Computed values

formula  system  functional  remark  isotropic Ge-73 hyperfine coupling of the atom with the most spin (charge state +1) [MHz]
Ga dangling bond (backed by three As) with Ge in place of the Ga near the interface of Al2O3 on In0.5Ga0.5As(110)  lower In0.5Ga0.5As (110) face against Al2O3, interface 2, 0.8 Å into In0.5Ga0.5As  hybrid DFT (HSE06)  one site in one model; this method missed its lab check  -197.6